Computed values

r²SCAN+rVV10 gives monoclinic C$_{12}$H$_{10}$Cl$_3$P in C2/c, no. 15 a conduction-band effective mass at 28° from the normal to the (001) plane of 7.0 m_0, an effective mass of electrons along the crystallographic b axis of 7.7 m_0 and an electron effective mass along [10$\bar{1}$] of 8.8 m_0.
r²SCAN+rVV10 gives GaNpBr4 in Imma an electron effective mass along the a axis of 7.9 m_0.